Computed values

[SevenNet-0 (machine-learned potential)] Mg₃VCo₄ (No. 166): elastic tensor component C44 = 46.61 GPa, Voigt-Reuss-Hill Poisson ratio ν_VRH = 0.347, aggregate compressional wave velocity V_P = 6.133 km/s, transverse elastic wave velocity in the polycrystal = 2.968 km/s, Θ_D (elastic) = 419.9 K
[r2SCAN] Nb5CoZn4 (P4/mmm), on the lattice of Hf5CoZn4: elastic tensor component C44 = 75.71 GPa, highest spin magnetic moment among all atomic sites = 1.885 μB